[DFT-LDA] B20 PtAl (P213): average DOS within approximately ±0.4 eV of the Fermi level = 0.240 states/eV per atom
[HSE06 hybrid DFT] Hf3 N7 Nb1 Zr3 (Cm): average DOS within approximately ±0.4 eV of the Fermi level = 0.271 states/eV per atom
[optB88-vdW] Pt2 Si3 (P63/mmc), substitutional Re impurity at the Pt site, 25% Re-doped: average DOS within approximately ±0.4 eV of the Fermi level = 0.389 states/eV per atom
[r2SCAN meta-GGA] Ag1 Pt2 Zr1 (I4/mmm), substitutional Ga impurity at the Pt site, 1 out of 16: average DOS within approximately ±0.4 eV of the Fermi level = 0.361 states/eV per atom
[r2SCAN meta-GGA] Sr2Au2Bi (P4/mbm), Pt substituting for Au, 1 in 12: average DOS within approximately ±0.4 eV of the Fermi level = 0.491 states/eV per atom
[r2SCAN meta-GGA] Hf2 Pd1 (Fd-3m), neutral Pd antisite on the Hf site (14-fold site), calculated in a cell of 24 atoms: average DOS within approximately ±0.4 eV of the Fermi level = 0.849 states/eV per atom
[HSE06 hybrid DFT] YAu8Al4 (P-1): average DOS within approximately ±0.4 eV of the Fermi level = 0.287 states/eV per atom
[HSE06 hybrid DFT] Sr2Ca3Zn2 (P-1), neutral Sr-on-Ca antisite (3-fold site), 35-atom cell: average DOS within approximately ±0.4 eV of the Fermi level = 0.897 states/eV per atom